Calculated properties

orthorhombic Pa₂Rb₂Te₅ (Cmce) / r²SCAN+rVV10 / electron mass (along b) 0.79 m_e / electron mass (along c) 1.5 m_e / electron mass (along a) 39 m_e
orthorhombic GaMoO₈Sr₄ (Cmmm) / r²SCAN+U / electron mass (along a) 0.91 m_e / electron mass (along c) 2.2 m_e
AgCuAl2Se4 (I-42m) / DFT-r2SCAN / electron mass (in the ab plane) 0.15 m_e / electron mass (along c) 0.22 m_e
orthorhombic CeH₅Pt (Imm2) / DFT-r2SCAN / electron mass (along a) 0.55 m_e / electron mass (along b) 0.63 m_e / electron mass (along c) 2.0 m_e
monoclinic AsKSe₃Zn (P2₁/m) / r²SCAN+rVV10 / electron mass (along b) 0.13 m_e / electron mass (at 4° from a) 0.77 m_e / electron mass (at 4° from the normal to the ab plane) 4.1 m_e
tetragonal Cl₂GeI₂Rb₂ (I4/mmm) / r²SCAN+rVV10 / electron mass (in the ab plane) 0.23 m_e / electron mass (along c) 4.1 m_e
triclinic C₂₀H₂₀I₃N₄O₂Re (P-1) / r²SCAN+rVV10 / electron mass (at 12° from [1−11]) 4.4 m_e / electron mass (at 19° from [110]) 23 m_e / electron mass (at 8° from [011]) 31 m_e
F-O₇Si₂Sm₂ / DFT-r2SCAN / electron mass (at 21° from a) 0.53 m_e / electron mass (at 9° from [101]) 0.55 m_e / electron mass (at 9° from b) 0.63 m_e
rhombohedral Br₆IrKNa₂ (R3) / r²SCAN+rVV10 / electron mass (in the ab plane) 5.7 m_e / electron mass (along c) 4.9 m_e
tetragonal Cs₄CuO₂RbSe (P4/mmm) / r²SCAN+rVV10 / electron mass (in the ab plane) 0.83 m_e / electron mass (along c) 0.45 m_e
tetragonal GeMnOSe (P4/nmm) / r²SCAN+rVV10 / electron mass (in the ab plane) 0.80 m_e / electron mass (along c) 1.7 m_e
NaAgPuCl5 (C2/c) / r²SCAN+rVV10 / electron mass (along c) 5.5 m_e